First-principles data

Within r²SCAN with spin–orbit coupling, RbAc2NpO8 (P2/m, No. 10) is found to have a magnitude of the valence-band spin splitting of 0.00 meV, a VB spin-splitting coefficient α of 0.00 eV Å, a conduction band spin-splitting energy of 0.00 meV and a spin-splitting coefficient α_CB of 0.00 eV Å.
BaCl2F8 (I-4, No. 82) was studied in r²SCAN with spin–orbit coupling, where its magnitude of the valence-band spin splitting equals 2 meV and its conduction band spin-splitting energy equals 0.00 meV.
TiLi8O6 (P63cm, No. 185) was studied in r²SCAN with spin–orbit coupling, where its magnitude of the valence-band spin splitting equals 0.00 meV and its conduction band spin-splitting energy equals 0.00 meV.
Pb2Mg2NaCs3 (Pm, No. 6) was studied in r²SCAN with spin–orbit coupling, where its magnitude of the valence-band spin splitting equals 270 meV, its conduction band spin-splitting energy equals 28 meV and its spin-splitting coefficient α_CB equals 0.97 eV Å.
Bi3NF6 (Pbcm, No. 57) was studied in r²SCAN with spin–orbit coupling, where its magnitude of the valence-band spin splitting equals 0.00 meV, its VB spin-splitting coefficient α equals 0.00 eV Å, its conduction band spin-splitting energy equals 0.00 meV and its spin-splitting coefficient α_CB equals 0.00 eV Å.
Within r²SCAN with spin–orbit coupling, ThSrLi2Cl8 (P2/m, No. 10) is found to have a magnitude of the valence-band spin splitting of 0.00 meV, a VB spin-splitting coefficient α of 0.00 eV Å, a conduction band spin-splitting energy of 0.00 meV and a spin-splitting coefficient α_CB of 0.00 eV Å.
Ga2HgTe2S2 (C2, No. 5) was studied in r²SCAN with spin–orbit coupling, where its magnitude of the valence-band spin splitting equals 18 meV, its VB spin-splitting coefficient α equals 0.54 eV Å, its conduction band spin-splitting energy equals 0.00 meV and its spin-splitting coefficient α_CB equals 0.19 eV Å.
C2H6NI2 (P-1, No. 2) was studied in r²SCAN with spin–orbit coupling, where its magnitude of the valence-band spin splitting equals 0.00 meV, its VB spin-splitting coefficient α equals 0.00 eV Å, its conduction band spin-splitting energy equals 0.00 meV and its spin-splitting coefficient α_CB equals 0.00 eV Å.
ThRb3F7 (Cm, No. 8) was studied in r²SCAN with spin–orbit coupling, where its magnitude of the valence-band spin splitting equals 31 meV, its VB spin-splitting coefficient α equals 0.14 eV Å and its conduction band spin-splitting energy equals 0.00 meV.
Within r²SCAN with spin–orbit coupling, C4H8Br4STe (P-1, No. 2) is found to have a magnitude of the valence-band spin splitting of 0.00 meV, a VB spin-splitting coefficient α of 0.00 eV Å, a conduction band spin-splitting energy of 0.00 meV and a spin-splitting coefficient α_CB of 0.00 eV Å.
Within r²SCAN with spin–orbit coupling, ZnHgGeS4 (I-4, No. 82) is found to have a magnitude of the valence-band spin splitting of 33 meV and a conduction band spin-splitting energy of 0.00 meV.
Within r²SCAN with spin–orbit coupling, PaK5Se5 (C2/m, No. 12) is found to have a magnitude of the valence-band spin splitting of 0.00 meV, a VB spin-splitting coefficient α of 0.00 eV Å, a conduction band spin-splitting energy of 0.00 meV and a spin-splitting coefficient α_CB of 0.00 eV Å.
NaFr2SbF6 (Fm-3m, No. 225) was studied in r²SCAN with spin–orbit coupling, where its magnitude of the valence-band spin splitting equals 0.00 meV, its VB spin-splitting coefficient α equals 0.00 eV Å, its conduction band spin-splitting energy equals 0.00 meV and its spin-splitting coefficient α_CB equals 0.00 eV Å.
CdPbCa2Cl8 (P2/m, No. 10) was studied in r²SCAN with spin–orbit coupling, where its magnitude of the valence-band spin splitting equals 0.00 meV, its VB spin-splitting coefficient α equals 0.00 eV Å, its conduction band spin-splitting energy equals 0.00 meV and its spin-splitting coefficient α_CB equals 0.00 eV Å.
Within r²SCAN with spin–orbit coupling, AcNaPo2 (R-3m, No. 166) is found to have a magnitude of the valence-band spin splitting of 0.00 meV, a VB spin-splitting coefficient α of 0.00 eV Å, a conduction band spin-splitting energy of 0.00 meV and a spin-splitting coefficient α_CB of 0.00 eV Å.
Mg2CdP2 (P3m1) was studied in r²SCAN with spin–orbit coupling, where its magnitude of the valence-band spin splitting equals 12 meV, its VB spin-splitting coefficient α equals 0.18 eV Å and its conduction band spin-splitting energy equals 6 meV.